Computed values

monoclinic Mg<sub>2</sub>Ba<sub>3</sub>As<sub>4</sub> [C2/m, no. 12] by HSE06 hybrid DFT => atomic volume 29.6 Å^3/atom
MgHg3Te4 [P-4m2] by r2SCAN meta-GGA => atomic volume 35.0 Å^3/atom
CsRbS [P42/mmc] by DFT-LDA => atomic volume 38.3 Å^3/atom
orthorhombic CdSiPBi [I2<sub>1</sub>2<sub>1</sub>2<sub>1</sub>, no. 24] by DFT (PBEsol) => atomic volume 26.2 Å^3/atom